Computed values

Task: estimate the RPBE result for B transport along the (11-22)/[1-100] symmetric tilt grain boundary in hexagonal close-packed Ru (remark: the same calculation in r2SCAN missed its lab check).
Answer: B_i migration barrier, [1-100] direction 2.75 eV and B_i migration barrier, [11-2-3] direction 2.11 eV